Calculations on P replacing S in Co2AgS4 (I41/amd) (1 in 16) with r2SCAN yield a substitutional energy of 0.75 eV.
Calculations on the (11-20) face of ilmenite NiTiO3 (R-3) (5.0 Å film) with LDA+U (remark: not the ground state) yield an EA of 4.67 eV.
With HSE06, we obtain for Zr2Mo3Ge4 (P21/c) a theoretical bandgap energy of 0.00 eV.
With WC, we obtain for Hg replacing Al in Ga3AlPAs3 (Pmm2) (1 in 4) a theoretical largest energy gap near the Fermi level of 0.719 eV and a theoretical energy separation between the highest filled and lowest empty states of 0.000 eV.
Calculations on a neutral Li interstitial defect in TiPtSi (Pnma) (24-atom cell) with r2SCAN (remark: doubtful: the moment doesn't fit the electron count, so bands are partly filled on this k-mesh) yield a cell spin magnetic moment of 0.756 μB and a max. atomic spin moment m_s of 0.309 μB.
Calculations on the (110) face of Co4Zn (I4/m) (11.8 Å film) with HSE06 (remark: doubtful: the run may have ended in a false, metastable or unconverged electronic or spin state) yield a net spin moment of 1.55 μB per atom.
With PET-OMAD-S (machine-learned potential), we obtain for LiLuS2 (I41/amd) a single-crystal elastic constant C44 of 18.72 GPa, a Voigt-Reuss-Hill Poisson ratio ν_VRH of 0.295, a polycrystalline longitudinal elastic wave velocity v_l of 4.251 km s⁻¹, a S-wave velocity of the polycrystalline material of 2.293 km s⁻¹ and a Debye temperature from elastic constants of 286.8 K.
Calculations on Ca replacing Fe in FeSi2 (P4/mmm) (1 in 8) with LDA (remark: doubtful: it includes the strain energy of another functional's geometry) yield a substitutional energy of 5.81 eV.
Calculations on Al9Ni4Pt2 (R3) with MACE-MPA-0 (machine-learned potential) yield a S-wave velocity of the polycrystalline material of 3.474 km s⁻¹ and a Debye temperature from elastic constants of 469.7 K.
Calculations on S replacing Se in Ag3AsSe4 (P-43m) (1 in 16) with mTASK yield a density of states N(E) averaged over approximately E_F ± 0.4 eV of 0.292 states/eV per atom.
Calculations on Zn3CdHg6S2Te8 (Cm) with r2SCAN yield a mean atomic volume of 31.3 A^3/atom.
With PET-OMAD-S (machine-learned potential), we obtain for the (11-20) face of HfTi2MoN4 (P-3m1) (7.3 Å film) a surface energy of 2.28 J/m^2.
With PBEsol, we obtain for a neutral In-on-Al antisite in InGa2AlP4 (P1) (48-atom cell, from the pure elements) a formation enthalpy of 0.82 eV.
With HSEsol, we obtain for TaNbW6 (Cmmm) a density of states N(E) averaged over approximately E_F ± 0.4 eV of 0.334 states/eV per atom.
Calculations on SrMg4Ga2 (Cmmm) with HSE06 (remark: doubtful: it includes the strain energy of another functional's geometry) yield a heat of formation of -0.24 eV atom⁻¹.
Calculations on CuCdAlTe3 (Cm) with HSE06 yield a minimum interatomic distance of 2.584 Å.